Simulation summary

r2SCAN+rVV10 predicts that a surface O atom (bonded to Ti, and to Mo of the adsorbate; 0.3 Å above the adsorbate-free surface's top heavy atom) beside the adsorbed product of the step O-H* + MoO2Cl2 → O-MoO2Cl* + HCl on hydroxylated anatase TiO2(001), with 4.7 terminal OH per nm² (coverage 0.78 per nm²) (remark: the real surface's full reconstruction is left out; the product may have lower forms) has a bond distance R(O–Ti) of 1.93 Å and a substrate–adsorbate bond distance d(O–Mo) of 1.82 Å.
r2SCAN+rVV10 gives an O atom (bonded to Ti of the surface) of reacted N2O (split into N2 (on Ti) and O (on Ti)) on clean TiN(100) (surface coverage 0.86 nm⁻²) (remark: other products may be lower) an O(adsorbate)-Ti(surface) bond distance of 1.64 Å and a height relative to the topmost heavy atom of the surface before adsorption of 2.1 Å.